Simulation summary

Nd3PbSb4Se4S8 [P1], (10-1) surface by r²SCAN+rVV10 => surface energy 0.4 J/m2
Mg12SbTe10I [Pmm2] by r²SCAN+rVV10 => shear modulus 13 GPa, Young's modulus 34 GPa
Ni3Ti2Si [P6_3/mmc] by r2SCAN => mean energy of a set of vacancies 1.95 eV
Sn2Pm2O7 [Fd-3m], (111) surface by r²SCAN+rVV10 (remark: may be polar) => surface energy 1.9 J/m2
tetragonal Fe3B [I-4] by r2SCAN => largest atomic moment 2.65 μB, magnetisation 2.16 T, size of the spin polarisation at Fermi level 33 %, lead of parallel spins over the best other order 126 meV per magnetic atom [measured: saturation magnetisation = 1.61 T (tetragonal, 298 K)]
Sc2BaTe4 [Pnma], elements: metals by r2SCAN => energy of the cheapest swap of two unlike atoms 2.70 eV
BS [C2/m] by rev-vdW-DF2 => magnetic moment 0.0 μB/atom
Mo4N3 [Imm2], (110) surface by r²SCAN+rVV10 => work function 4.6 eV
Chevrel-phase Mo3MgSe4 [P-1] by HSE06 => computed least direct gap 1.83 eV
rhombohedral AlSmO3 by r2SCAN => bulk modulus 211 GPa [measured: AlSmO3 (perovskite, Pnma): bulk modulus = 198 GPa (isotropic aggregate)]
Ca2TeSe [P6_3/mmc], neutral selenium monovacancy (V_Se), selenium chemical potential at its upper limit by r²SCAN+rVV10 => formation energy 5.3 eV
Hf5Th3Ca2N10 [C2/m], non-spin-polarized by r2SCAN => formation energy -1.8 eV/atom
Pd10Mn9Ge8 [R3m], (10-11) surface by r2SCAN => surface energy 1.1 J/m2
Ti6N7 [P-3m1] by r²SCAN+rVV10 => bulk modulus 292 GPa
GaInTi6 [Fm-3m] by r2SCAN => bulk modulus 109 GPa
Al3RuO6 [R-3c] by r2SCAN => shear modulus 144 GPa, Young's modulus 365 GPa